{"compound": "(In, La) co-doped layered hexagonal AlN with 8.33% In and 8.33% La on the cation sites, layers held flat", "system": "zero pressure, one Al40In4La4N48 SQS", "method": "r2SCAN+rVV10", "average QTAIM atomic charge of Al [e]": 2.50, "average QTAIM atomic charge of In [e]": 1.63, "average QTAIM atomic charge of La [e]": 1.78, "average QTAIM atomic charge of N [e]": -2.37}